We ran r²SCAN on a missing O atom with added H near the Al2O3-on-In-terminated-InP(001) interface (0.1 Å into the amorphous Al2O3 from interface 1, the upper cation-terminated (001) face of InP against Al2O3) (remark: one site in one model; one charge is only metastable; includes a wider rearrangement of the stack; the same calculation in HSE06 missed its lab check) and found that its ε(+1/0) − E_VBM, InP is 1.10 eV and its ε(0/-1) − E_VBM, InP is 1.33 eV.